Computed values

## heavily doped AlAs (F-43m) with 1.56% substitution of Al by C ([C] = 3.4×10²⁰ cm⁻³), neutral dopant in a -43m configuration, repeated periodically, cell clamped at the dopant-free r2SCAN lattice
r2SCAN results
remark: not checked against measurements
average bond length around C: 2.175 Å
distance of C from the ideal lattice position: 0.00 Å
total magnetic moment per dopant: 0.65 μ_B
average nearest-neighbor distance of the replaced atom in the undoped crystal: 2.459 Å